Crystal  Symmetry  Theory  Result  measured
Lu2Zr2O7  C2/m  PBE0  formation energy from the elements -3.56 eV/atom  -
kesterite Ag2ZnGeS4  I-4  r2SCAN meta-GGA  r2SCAN-BTE κl ∥ a at room temperature 0.77 W m-1 K-1; κL along b at room temperature (r2SCAN, phonon BTE) 0.77 W m-1 K-1; lattice thermal conductivity along the c axis at room temperature (BTE, r2SCAN) 0.63 W m-1 K-1; phonon MFP at 50% of cumulative κL at room temperature from the Boltzmann transport equation with r2SCAN 7.0 nm; Tr(κL)/3 of the isotopically pure material at room temperature (BTE, r2SCAN functional) 0.73 W m-1 K-1; four-phonon contribution to the total scattering rate of heat-carrying phonons at room temperature (BTE, r2SCAN) 33.3 %  -
YSc2O4  Pm  r2SCAN meta-GGA  highest magnetic moment on any atom 0.21 μB; μ_0M_s 0.02 T; magnitude of the spin polarization at the Fermi level 13 %  -
LaIrP  I41md  r2SCAN meta-GGA  proportion of the positive part of the thermal expansion coefficient α at room temperature cancelled by phonons with Grüneisen parameter γ < 0, from the r2SCAN functional 2 %; αV/3 at room temperature (r2SCAN, full QHA) 8.9 ×10⁻⁶ K⁻¹  -
SbAs3Te6  P21/m  r2SCAN with spin-orbit coupling  E_inv (r2SCAN, negative for inverted bands) 0.48 eV  -
BaTbSb  I4/mmm  r2SCAN, with independent particles  193 nm k value of the film 1.92; film refractive index at 193 nm 1.19; layer thickness d (OD = 3, λ = 193 nm) 58 nm  -
bixbyite-type Fe2O3  -  PBEsol+DMFT at 600 K with no U on the anions, paramagnetic, at long wavelengths  zero-frequency electronic refractive index n(0) within DMFT 1.919  Fe2O3 (hematite, R-3c): refractive index 3.15
cotunnite-type BaBrCl  -  r2SCAN+rVV10  B0 36 GPa  -